Simulation summary

When B diffusion along the Rh Σ5(001) twist GB (fcc) is calculated with DFT-PBEsol (remark: the same calculation in r2SCAN missed its lab check; may depend on the cell's width), the activation energy including any defect formation (along [-130]) is 1.47 eV.